{"formula": "gaseous GeF4(NMe3)⁻", "case": "doublet, anion of: tetrafluoro(trimethylamine)germanium", "xc": "ωB97X-D3(BJ)", "largest F-Ge-N angle [degrees]": 176}
{"formula": "gaseous GeF4(py)⁻", "case": "doublet, anion of: tetrafluoro(pyridine)germanium", "xc": "ωB97X-D3(BJ)", "largest F-Ge-N angle [degrees]": 120}